mBJ gives Sn3Si2GeO12 (P1, No. 1) an average electron effective mass of 0.68 m_0.